DFT results

Calculations on FeB-type TiSi [Pnma] with r2SCAN yield a lowest antisite pair formation energy of 4.79 eV.
With r2SCAN, we obtain for Rb<sub>2</sub>Zn<sub>5</sub>As<sub>4</sub> [Cmcm] a lowest antisite pair formation energy of 2.42 eV.
With r2SCAN, we obtain for Mn<sub>2</sub>NiPtSb<sub>2</sub> [R3m] a lowest antisite pair formation energy of -0.02 eV.
Calculations on MnTiO<sub>3</sub>-II (elements: metals) with r²SCAN+U yield a lowest antisite pair formation energy of 0.63 eV.
With r2SCAN, we obtain for Fe<sub>8</sub>Al [I4/mmm] a lowest antisite pair formation energy of -0.45 eV.
Calculations on Ca<sub>3</sub>SbN [Pm-3m] (elements: metals) with r²SCANh yield a lowest antisite pair formation energy of 8.66 eV.
With r2SCAN, we obtain for Mg2GeO4 [Fd-3m] a lowest antisite pair formation energy of 2.57 eV.
Calculations on 211 MAX phase V<sub>2</sub>AlC with r2SCAN yield a lowest antisite pair formation energy of 2.26 eV.
Calculations on Co<sub>6</sub>Si<sub>2</sub>B [P-62m] with r2SCAN yield a lowest antisite pair formation energy of 1.35 eV.
With HSE06, we obtain for ZnBeO<sub>2</sub> [Pna2<sub>1</sub>] (elements: metals) a lowest antisite pair formation energy of 0.98 eV.
With r2SCAN, we obtain for ordered AlAs<sub>0.5</sub>P<sub>0.5</sub> [P-4m2] a lowest antisite pair formation energy of 4.98 eV.
With r2SCAN, we obtain for orthorhombic AgN2Zr4 [No. 63] (elements: metals) a lowest antisite pair formation energy of 3.75 eV.
With r2SCAN, we obtain for Y<sub>2</sub>Ni<sub>2</sub>Al [Immm] (elements: metals) a lowest antisite pair formation energy of 1.06 eV.
With r2SCAN, we obtain for Cu<sub>3</sub>Si [P6<sub>3</sub>/mmc] a lowest antisite pair formation energy of 0.65 eV.
Calculations on AgSbSe [Pnma] (elements: metals) with r²SCANh yield a lowest antisite pair formation energy of 1.49 eV.
With r2SCAN, we obtain for LaNiGeH [P4/nmm] a lowest antisite pair formation energy of 2.14 eV.